First-principles data

tetragonal barium tetrafluoridobromate(III) [No. 82] was studied in r²SCAN, where its calculated volume deformation potential of the minimum direct band gap equals 1.00 eV and its bulk modulus B equals 20.2 GPa. orthorhombic BaGeOF4 [No. 57] was studied in r²SCAN, where its avg. Bader charge (Ba) equals 1.76 e, its avg. Bader charge (Ge) equals 2.70 e, its avg. Bader charge (O) equals -1.32 e and its avg. Bader charge (F) equals -0.78 e. Within r2SCAN+rVV10 shifted to the HSE06 gap, monoclinic Cs2MgZn2Se4 [No. 12] is found to have a refractive index at 589 nm at 6° to the c axis of 2.33, a refractive index along the b axis at 589 nm of 2.37 and a 589 nm index of refraction with vibration direction approximately normal to (100) of 2.41. Within r2SCAN+U, triclinic Fe2PaTiO6 [No. 1] is found to have a net magnetization of 0.10 μ_B/atom. Within r²SCAN, orthorhombic BaFeAl4 [No. 51] is found to have an ωp of 2.29 eV, an RMS Fermi velocity of 2.72 ×10⁵ m/s, a figure of merit ρ0λ of 28.1 ×10⁻¹⁶ Ω m², an ωp,min of 1.41 eV, a highest plasma frequency ωp in any direction of 2.66 eV and a ρ × λ (best axis) of 20.7 ×10⁻¹⁶ Ω m². rhombohedral HfZr2Fe9 [No. 166] was studied in r²SCAN, where its Vzz(Hf) equals 17.0 ×10²¹ V/m², its (Vxx − Vyy)/Vzz at the Hf site equals 0.00, its absolute value of eQV_zz/h at the hafnium nucleus equals 1385 MHz, its maximum hafnium nuclear quadrupole resonance (NQR) frequency equals 297 MHz, its Vzz(Zr) equals 1.37 ×10²¹ V/m² and its (Vxx − Vyy)/Vzz at the Zr site equals 0.00. Within HSE06, Sr3Ti2VO9 [C2/m] is found to have a largest sphere-integrated V moment magnitude of 0.76 μ_B. Within r2SCAN+U, trigonal ZnInMoF6 [No. 149] is found to have an electron DOS mass mde of 1.5 mₑ, an effective density of states in the conduction band at 300 K of 4.7e+19 cm⁻³, a spacing of the two lowest conduction bands in the spin channel of the CBM of 0.90 eV, a separation between Ec↑ and Ec↓ of 0.12 eV, a hole effective mass of 2.4 mₑ and a density of states effective mass of holes of 2.3 mₑ. Within r²SCAN, tetragonal Ca2PdZn4Ga3 [No. 115] is found to have a 11 component of the elastic stiffness tensor in Voigt notation of 111 GPa, a 12 component of the elastic stiffness tensor in Voigt notation of 34.8 GPa, a 13 component of the elastic stiffness tensor in Voigt notation of 58.1 GPa, a 33 component of the elastic stiffness tensor in Voigt notation of 116 GPa and a 66 component of the elastic stiffness tensor in Voigt notation of 21.6 GPa. Within r2SCAN+rVV10, monoclinic Rb2Sc2PaS6 [No. 12] is found to have an avg. Bader charge (Rb) of 0.82 e, an avg. Bader charge (Sc) of 1.88 e, an avg. Bader charge (Pa) of 2.24 e and an avg. Bader charge (S) of -1.28 e. monoclinic Na3CeU2Se6 [No. 12] was studied in r2SCAN+rVV10, where its nearest-neighbour bond length d(U–Se) equals 2.95 angstrom, its nearest-neighbour bond length d(Ce–Se) equals 2.98 angstrom and its nearest-neighbour bond length d(Na–Se) equals 3.02 angstrom. Within r2SCAN+U, monoclinic Zn3MnF8 [No. 8] is found to have a T_ord (mean field) of 26 K, a Curie–Weiss temperature of -26 K, a spin-wave bandwidth of 2.7 meV and a maximum spin-wave velocity of 1.6 km s⁻¹. Experiment gives Mn0.25Zn0.75F2 (alloy, rutile, P42/mnm) a Curie-Weiss temperature of -25.5 K (Curie-Weiss fit 76-295 K, magnetic susceptibility). Within r²SCAN, orthorhombic Mg14CoNi [No. 38] is found to have a (ρλ)_max (worst transport axis) of 17.7 ×10⁻¹⁶ Ω m² and a transport spin polarization of 30 %. monoclinic Ca3Zn2Si2 [No. 12] was studied in r²SCAN, where its interband contribution to ε2 at 3 eV equals 10 and its interband contribution to ε2 at 5 eV equals 6.0. C38H30S2 [P-1] was studied in r2SCAN+rVV10, where its 45 component of the elastic stiffness tensor in Voigt notation equals 0.8 GPa, its 46 component of the elastic stiffness tensor in Voigt notation equals 1.2 GPa and its 56 component of the elastic stiffness tensor in Voigt notation equals -2.0 GPa. Within r²SCAN, rhombohedral La3MgAl8 [No. 160] is found to have a ⟨V_Bader⟩(La) of 23.5 Å^3, a ⟨V_Bader⟩(Mg) of 8.4 Å^3 and a ⟨V_Bader⟩(Al) of 22.5 Å^3. Within r²SCAN, orthorhombic LaBiRu2O7 [No. 74] is found to have a μ_0M_s of 0.003 T and a spin polarization of the density of states at the Fermi level of -1 %. vacancy-ordered double perovskite cesium hexachlorozirconate was studied in r2SCAN+rVV10, where its electron DOS mass mde equals 8.6 mₑ, its effective density of states in the conduction band at 300 K equals 6.3e+20 cm⁻³, its energy separation between the two lowest conduction bands equals 0.00 eV, its hole effective mass equals 2.4 mₑ, its density of states effective mass of holes equals 8.8 mₑ and its effective density of states in the valence band at 300 K equals 6.6e+20 cm⁻³. rhombohedral Rb3K3CaBr8 [No. 166] was studied in r2SCAN+rVV10 shifted to the HSE06 gap, where its long-wavelength index of refraction equals 1.60, its high-frequency dielectric constant equals 2.55, its refractive index at 589 nm equals 1.62, its long-wavelength Δn equals 0.003, its Δn(589 nm) equals 0.003 and its νd equals 38. monoclinic Ta2Pd3Pt4 [No. 12] was studied in r²SCAN, where its ε1 at 633 nm equals 11 and its optical dielectric constant (imaginary part, 633 nm) equals 27. Within r²SCAN, monoclinic Y4Pd3Pt [No. 6] is found to have an Y 4d projected DOS at the Fermi level (states/eV per Y atom) of 0.83, a Pd 4d projected DOS at the Fermi level (states/eV per Pd atom) of 0.10 and a Pt 5d projected DOS at the Fermi level (states/eV per Pt atom) of 0.11. Within r²SCAN, monoclinic HfTi2Pd4As4 [No. 6] is found to have a Hf 5d PDOS per atom integrated over occupied states of 3.1, a DOS-weighted average of E − EF over occupied Hf 5d states of -3.18 eV, a Ti 3d PDOS per atom integrated over occupied states of 2.9, a DOS-weighted average of E − EF over occupied Ti 3d states of -2.26 eV, a Pd 4d PDOS per atom integrated over occupied states of 9.2 and a DOS-weighted average of E − EF over occupied Pd 4d states of -3.76 eV. Within HSE06, orthorhombic Tb2TeSe2 [No. 71] (remark: 4f levels left out) is found to have a calculated energy band gap of 2.04 eV. Within r²SCAN, tetragonal Pt6AlSn [No. 123] is found to have a shear modulus of 81.0 GPa, an elastic modulus of 218 GPa, a Poisson ratio of 0.34, a ρ of 17.6 g/cm^3, a bulk modulus B of 233 GPa and a universal elastic anisotropy (AU) of 0.10. BaSi2O5 [Pnma] was studied in r²SCAN, where its 11 component of the elastic stiffness tensor in Voigt notation equals 100 GPa, its 12 component of the elastic stiffness tensor in Voigt notation equals 16.7 GPa, its 13 component of the elastic stiffness tensor in Voigt notation equals 26.6 GPa, its 22 component of the elastic stiffness tensor in Voigt notation equals 56.7 GPa, its 23 component of the elastic stiffness tensor in Voigt notation equals 23.5 GPa and its 33 component of the elastic stiffness tensor in Voigt notation equals 63.1 GPa. Sc4C2BiS [P-6m2] was studied in r²SCAN, where its 11 component of the elastic stiffness tensor in Voigt notation equals 227 GPa, its 12 component of the elastic stiffness tensor in Voigt notation equals 69.0 GPa, its 13 component of the elastic stiffness tensor in Voigt notation equals 51.1 GPa, its 33 component of the elastic stiffness tensor in Voigt notation equals 202 GPa and its 44 component of the elastic stiffness tensor in Voigt notation equals 57.9 GPa. monoclinic Tl2VHCl6 [No. 14] was studied in r2SCAN+U+rVV10, where its absolute local spin moment on V including SOC equals 1.76 μ_B and its net spin magnetic moment including spin–orbit interaction equals 2.00 μB per formula unit. rhombohedral Y3Rh7Pt2 [No. 166] was studied in r²SCAN, where its CIELAB lightness equals 83, its color coordinate a* equals 1, its b* value equals 3 and its CIE 1976 a,b chroma equals 3. monoclinic K2Cu2PaTe4 [No. 12] was studied in r2SCAN+rVV10 shifted to the HSE06 gap, where its index of refraction at 589 nm for light polarized perpendicular to the ab-plane equals 2.80, its RI at 589 nm (vibration direction 3° from b) equals 3.17 and its index of refraction at 589 nm along a principal axis tilted 3° from a equals 3.45. Within r2SCAN + SOC, monoclinic Na2ZnCl2F2 [No. 12] is found to have a spin-orbit-induced spin splitting in the valence band of 0.00 meV, a k-linear spin-splitting coefficient of the valence band of 0.00 eV Å, a spin splitting of the conduction band of 0.00 meV and a spin-splitting parameter α of the conduction band of 0.00 eV Å. hexagonal CaPdTe [No. 194] was studied in r²SCAN, where its interband contribution to ε2 at 3 eV equals 13 and its interband contribution to ε2 at 5 eV equals 5.6. Within r2SCAN+rVV10, monoclinic PbPdBr5 [No. 15] is found to have an atomic volume of 30.5 Å³/atom.